Calculations on NaCrCl3 [Pnma] with r2SCAN+rVV10 yield a largest atomic moment of 3.44 μB, a magnetisation of 0.44 T and a lead of parallel spins over the best other order of 11.1 meV per magnetic atom.

Calculations on MnPO3F [P-3m1] with r2SCAN+rVV10 yield a largest atomic moment of 4.28 μB, a magnetisation of 0.00 T and a lead of parallel spins over the best other order of -29.7 meV per magnetic atom.

Calculations on MnSiF6 [Fm-3m] with DFT-r2SCAN yield a largest atomic moment of 4.27 μB, a magnetisation of 0.00 T and a lead of parallel spins over the best other order of -2.4 meV per magnetic atom.

With r2SCAN+U, we obtain for FeSc2O4 [I4_1/amd] a largest atomic moment of 3.41 μB, a magnetisation of 0.00 T and a lead of parallel spins over the best other order of -3 meV per magnetic atom.

Calculations on PbNbS3 [P2] with DFT-r2SCAN yield a largest atomic moment of 0.37 μB, a magnetisation of 0.00 T, a size of the spin polarisation at Fermi level of 0.0 % and a lead of parallel spins over the best other order of -12 meV per magnetic atom.

Calculations on Co3Ni2Rh [P-62m] with DFT-r2SCAN yield a largest atomic moment of 2.02 μB, a magnetisation of 1.38 T, a size of the spin polarisation at Fermi level of 39 % and a lead of parallel spins over the best other order of 475 meV per magnetic atom.

With DFT-r2SCAN, we obtain for Eu2BrClF2 [P4mm] (remark: the magnetic order is undecided) a largest atomic moment of 6.78 μB, a magnetisation of 1.32 T and a lead of parallel spins over the best other order of 0.0 meV per magnetic atom.

With DFT-r2SCAN, we obtain for Ba4Cu3MnO12 [Im-3m] a largest atomic moment of 2.53 μB, a magnetisation of 0.00 T, a size of the spin polarisation at Fermi level of 0.0 % and a lead of parallel spins over the best other order of -6 meV per magnetic atom.